Computed values

DFT-PBE run on monoclinic ordered Ba1.5Sr0.5OI2 [#8], under uniaxial strain of -3.6% in the [010] direction finished: calculated band gap = 3.24 eV
DFT-PBEsol run on Ga3AlAs3Sb [P3m1] finished: calculated band gap = 0.00 eV
HSE06@PBE run on orthorhombic CaZn3O4 [#42], chemically ordered, I-4 finished: calculated band gap = 3.16 eV
B3LYP run on monoclinic La2YAlO6 [#6] finished: calculated band gap = 4.97 eV
PBE0@PBE run on hexagonal InAlO3 [#194] finished: calculated band gap = 4.71 eV
PBE0 run on orthorhombic Pb2TiSnO6 [#38], +4.5% shear deformation between [001] and [010] finished: calculated band gap = 3.95 eV
HSE06@PBE run on Sb4PO4Cl [C2/m] finished: calculated band gap = 0.65 eV
DFT-HSE06 run on orthorhombic ordered In0.5Al0.5P0.5Sb0.5 [#25], ε_biax = +1% in the (001) plane finished: calculated band gap = 0.75 eV